Calculated properties

compound, space group, functional, result
KNbOBr4, C2, optB86b-vdW, D_calc 4.09 g/cm3
Sb4Te3, R-3m, r2SCAN+rVV10, D_calc 6.41 g/cm3; energy above the convex hull of competing phases 6 meV per atom; cohesive energy 2.76 eV per atom; density of states at the Fermi energy 0.03 per eV per atom
LiSc2Be6P6, P-31m, r²SCAN, D_calc 2.65 g/cm3; energy above the convex hull of competing phases -3 meV per atom; cohesive energy 4.29 eV per atom; density of states at the Fermi energy 0.19 per eV per atom
Rb2Hf2O5, C2/m, r²SCAN, D_calc 5.88 g/cm3; energy above the convex hull of competing phases 67 meV per atom; cohesive energy 6.17 eV per atom